Antisite disorder in TaSi2 (space group P6222) (long-range order parameter 0.50, where 1 is ordered and 0 random) was studied in GGA-PBEsol (remark: the lattice partly rebuilt itself on relaxing; a cell changed shape, which a film might not allow), where its closest Ta···Ta contact equals 2.65 angstrom, its minimum interatomic distance r_min for Ta-Si pairs equals 2.44 angstrom and its closest Si···Si contact equals 2.30 angstrom.